- triclinic ZnCoP2O7 (P1): r2SCAN meta-GGA ΔE_f -2.08 eV atom⁻¹
- NbTa2W3 (P4/mmm): optB88-vdW (remark: doubtful: it includes the strain energy of another functional's geometry) ΔE_f -0.08 eV atom⁻¹
- orthorhombic K2O (Pnma): GGA-PBEsol CBM effective mass 0.37 m_0
- orthorhombic RbLiBr2 (Immm), at 4.5 GPa: r2SCAN meta-GGA unit-cell edge length a 4.038 Å, lattice constant b 7.003 Å, cell length c 14.97 Å, ρ 3.958 g/cm^3, nearest-neighbor distance averaged over all atoms 2.614 Å, shortest center-to-vertex distance in the Br coordination polyhedron 2.387 Å
- monoclinic In2GaAlP4 (Cm), -2.4% biaxial strain parallel to (100): r2SCAN meta-GGA average volume per atom 22.2 A^3/atom
- LaTiPt2Zn (I-4m2): GGA-PBEsol ΔE_f -0.82 eV atom⁻¹
- monoclinic Ag6AsPS8 (Pm), ε_[100] = -0.8%, uniaxial: GGA-PBEsol (remark: without LO-TO splitting) top zone-centre optical mode 501 cm-1
- lithium niobate-type MgTiO3: DD-r2SCANH calculated band-gap energy 5.84 eV [measured: MgTiO3 (geikielite, R-3): band gap 3.7 eV]